Computed values

rearranged form of bare C54-TiSi2(001), after adsorbing 7.7 Cl per nm², 1.57 nm² surface cell by r²SCAN+rVV10 (remark: a rebuilt layer, which a real surface needn't reach) → mean Bader charge (added Cl bonded to 1 Si and 1 Ti) -0.68 e, mean Cl-Ti bond length (added Cl bonded to 1 Si and 1 Ti) 2.499 Å, mean Cl-Si bond length (added Cl bonded to 1 Si and 1 Ti) 2.323 Å
clean (101) surface of anatase TiO2 with 5.2 O nm⁻² exchanged for F at a ratio of 2 F per O, 1.16 nm² surface cell by r²SCAN+rVV10 → mean Bader charge of added F bonded to 2 Ti -0.70 e, average F–Ti bond length of added F bonded to 2 Ti 1.980 Å
initially bare Y2O3(111) slab in the bixbyite structure with 6.2 O/nm² removed and 2 Cl added in place of each, 1.94 nm² surface cell by r²SCAN+rVV10 (remark: a rebuilt layer, which a real surface needn't reach) → mean Bader charge of added Cl bonded to 3 Y -0.75 e, average Cl–Y bond length of added Cl bonded to 3 Y 2.776 Å
HfO2(-111) in the monoclinic phase, hydroxylated, with 2.3 atop and 2.3 bridge-site OH per nm² and 0.8 OH per nm² exchanged for F, 1.31 nm² surface cell by r²SCAN+rVV10 → mean Bader charge of added F bonded to 1 Hf -0.74 e, average F–Hf bond length of added F bonded to 1 Hf 1.948 Å
wurtzite-type ZnO(0001) after fluorination to 5.6 bridge-bonded F nm⁻² and subsequent adsorption of 1.8 HF nm⁻², 1.08 nm² surface cell by r²SCAN+rVV10 (remark: a rebuilt layer, which a real surface needn't reach; the polar slab has an unscreened field) → average Bader partial charge on added F with 3-fold Zn coordination and at least one bonded Zn more than 0.6 Å above it -0.80 e, mean length of the bonds from added F to its Zn neighbours (3 bonded, one or more over 0.6 Å higher than the F) 2.099 Å
(0001)-oriented α-Al2O3 with 10.2 HBr/nm² adsorbed on a previously adsorbate-free surface, 1.37 nm² surface cell by r²SCAN+rVV10 (remark: a rebuilt layer, which a real surface needn't reach) → mean Bader charge of added Br bonded to 1 Al -0.77 e, average Br–Al bond length of added Br bonded to 1 Al 2.340 Å
Si0.5Ge0.5(100)-(2×1), one H per dimer atom, with 2.4 HCl nm⁻² adsorbed, 1.23 nm² surface cell by r²SCAN+rVV10 (remark: a rebuilt layer, which a real surface needn't reach; one random arrangement of the alloy) → mean Bader charge of added H bonded to 1 Ge -0.31 e, average H–Ge bond length of added H bonded to 1 Ge 1.535 Å
H adsorbed on clean TiN(100), coverage 1.4 nm⁻², 0.71 nm² surface cell by r²SCAN+rVV10 → mean Bader charge of added H bonded to 1 Ti -0.53 e, average H–Ti bond length of added H bonded to 1 Ti 1.757 Å
initially clean m-ZrO2(-111) with an adsorbed HCl density of 1.5 × 10¹⁴ cm⁻², 1.33 nm² surface cell by r²SCAN+rVV10 → mean Bader charge of added H bonded to 1 O 0.59 e, average H–O bond length of added H bonded to 1 O 0.964 Å
initially bare Al(111), after adsorbing 4.8 I per nm², 0.83 nm² cell by r²SCAN+rVV10 → mean Bader charge of added I bonded to 1 Al -0.68 e, average I–Al bond length of added I bonded to 1 Al 2.606 Å
rearranged form of α-cristobalite SiO2(101) with NH2, after replacing 3.7 NH2 per nm² by Cl, 1.63 nm² surface cell by r²SCAN+rVV10 (remark: the surface is metastable, as it has a lower form) → mean Bader charge of added Cl bonded to 1 Si -0.79 e, average Cl–Si bond length of added Cl bonded to 1 Si 2.029 Å
initially bare Pd(111), after adsorbing 15.3 H per nm², 0.79 nm² cell by r²SCAN+rVV10 (remark: its electronic state is in doubt; r2SCAN+rVV10's magnetism here may be an artefact) → average net Bader charge of H adatoms in fcc hollows, each bound to 3 Pd -0.09 e, ⟨d(H–Pd)⟩ for added H with 3-fold Pd coordination in an fcc hollow 1.792 Å
Ge(100) slab with O surface coverage of 0.8 atoms per square nanometre, built from the bare p(2×2) surface with buckled dimers, 1.28 nm² surface cell by r²SCAN+rVV10 (remark: a rebuilt layer, which a real surface needn't reach) → mean Bader charge of added O bonded to 2 Ge -1.25 e, average O–Ge bond length of added O bonded to 2 Ge 1.794 Å
initially bare Si(100), with buckled dimers (p(2×2)), after adsorbing 5.1 F per nm², 1.18 nm² cell by r²SCAN+rVV10 → mean Bader charge of added F bonded to 1 Si -0.87 e, average F–Si bond length of added F bonded to 1 Si 1.604 Å
initially bare cubic TaN(100), after adsorbing 10.4 O per nm², 0.77 nm² cell by r²SCAN+rVV10 (remark: a rebuilt layer, which a real surface needn't reach; r2SCAN+rVV10's magnetism here may be an artefact; the slab may be too thin; the starting surface has a lower form) → mean Bader charge of added O bonded to 2 Ta -1.17 e, average O–Ta bond length of added O bonded to 2 Ta 1.953 Å
copper (111) surface, bare before adsorption, with 27.3 × 10¹⁴ H atoms/cm² adsorbed, 0.66 nm² surface cell by r²SCAN+rVV10 (remark: a rebuilt layer, which a real surface needn't reach) → mean Bader charge of added H bonded to 3 Cu -0.28 e, average H–Cu bond length of added H bonded to 3 Cu 1.681 Å
pristine AlN(10-10) after adsorption of 2.2 HCl/nm², 0.93 nm² surface cell by r²SCAN+rVV10 → mean Bader charge of added Cl bonded to 1 Al -0.84 e, average Cl–Al bond length of added Cl bonded to 1 Al 2.149 Å
rearranged configuration of the OH-covered amorphous InGaZnO4 surface after exchange of 3.4 OH groups per nm² for Cl, 1.16 nm² surface cell by r²SCAN+rVV10 (remark: a rebuilt layer, which a real surface needn't reach; one patch of a glass that a learned potential made) → mean Bader charge of added Cl bonded to 1 Ga -0.61 e, average Cl–Ga bond length of added Cl bonded to 1 Ga 2.145 Å
iridium (111) surface, bare before adsorption, with 7.9 × 10¹⁴ N atoms/cm² adsorbed, 0.76 nm² surface cell by r²SCAN+rVV10 → mean Bader charge (added N bonded to 3 Ir, in an hcp hollow) -0.71 e, mean N-Ir bond length (added N bonded to 3 Ir, in an hcp hollow) 1.958 Å
otherwise bare (10-10) surface of β-Si3N4 with 9.1 Cl adatoms per nm², 1.32 nm² surface cell by r²SCAN+rVV10 (remark: a rebuilt layer, which a real surface needn't reach) → mean Bader charge of added Cl bonded to 1 N 0.06 e, average Cl–N bond length of added Cl bonded to 1 N 1.723 Å
initially bare Ru(10-10), after adsorbing 17.4 O per nm², 0.92 nm² cell by r²SCAN+rVV10 (remark: a rebuilt layer, which a real surface needn't reach; r2SCAN+rVV10's magnetism here may be an artefact) → mean Bader charge of added O bonded to 3 Ru -0.82 e, average O–Ru bond length of added O bonded to 3 Ru 2.000 Å
fluorinated In2O3(111) (bixbyite), 3.4 bridging F per nm², after replacing each of 3.4 O per nm² with 2 F, 1.78 nm² surface cell by r²SCAN+rVV10 (remark: a rebuilt layer, which a real surface needn't reach) → mean Bader charge of added F bonded to 3 In -0.78 e, average F–In bond length of added F bonded to 3 In 2.293 Å
hydroxylated MgO(111), with 13.1 bridging OH per nm², after adsorbing 4.4 HF per nm², 0.92 nm² cell by r²SCAN+rVV10 (remark: a rebuilt layer, which a real surface needn't reach) → mean Bader charge of added F bonded to 3 Mg -0.92 e, average F–Mg bond length of added F bonded to 3 Mg 2.011 Å